Simulation summary

SevenNet-0 (machine-learned potential) predicts that Li3CoC4 (Immm) has a ΔH<sub>f</sub> of 0.1 eV/atom.

PBEsol gives Bi<sub>2</sub>O<sub>6</sub>Ra (No. 162) a ΔH<sub>f</sub> of -1.4 eV/atom.

HSE06 gives MoTaW<sub>2</sub> (No. 225) a ΔH<sub>f</sub> of -0.1 eV/atom.

r²SCAN gives Cd5CuO6 (P31m) a ΔH<sub>f</sub> of -1.0 eV/atom.

r²SCAN+rVV10 predicts that AuGa<sub>3</sub>Ge<sub>2</sub>Sc<sub>3</sub> (No. 189) has a ΔH<sub>f</sub> of -0.7 eV/atom.

r²SCAN gives GaPd<sub>5</sub>Sn (No. 123) a ΔH<sub>f</sub> of -0.5 eV/atom.

r²SCAN gives AgCoLa<sub>2</sub> (No. 160) a ΔH<sub>f</sub> of 0.0 eV/atom.

HSE06 gives Mg<sub>5</sub>Zr<sub>3</sub> (No. 139) a ΔH<sub>f</sub> of 0.1 eV/atom.

SevenNet-l3i5 (machine-learned potential) gives Ti2AuNiCu2In2 (P-4m2) a ΔH<sub>f</sub> of -0.3 eV/atom.

PET-OMAD-S (machine-learned potential) predicts that Pb2Hg2SSe3 (P3m1) has a ΔH<sub>f</sub> of -0.2 eV/atom.

optB88-vdW gives Ag<sub>2</sub>Cu<sub>2</sub>Pt<sub>3</sub> (No. 107) a ΔH<sub>f</sub> of 0.0 eV/atom.

HSE06 predicts that Hf<sub>5</sub>Ta (No. 189) (remark: doubtful: it includes the strain energy of another functional's geometry) has a ΔH<sub>f</sub> of 0.1 eV/atom.

PBEsol predicts that B<sub>2</sub>InN<sub>6</sub>Sc<sub>3</sub> (No. 38) has a ΔH<sub>f</sub> of -0.7 eV/atom.

r²SCAN gives C<sub>6</sub>Hf<sub>3</sub>Si<sub>2</sub>W (No. 156) a ΔH<sub>f</sub> of -0.1 eV/atom.

SevenNet-l3i5 (machine-learned potential) gives CCa<sub>4</sub>Fe<sub>4</sub>N<sub>3</sub>P<sub>4</sub> (No. 107) a ΔH<sub>f</sub> of -0.7 eV/atom.

HSE06 predicts that Hf2MoSe6 (C2/m) (remark: doubtful: it includes the strain energy of another functional's geometry) has a ΔH<sub>f</sub> of -1.1 eV/atom.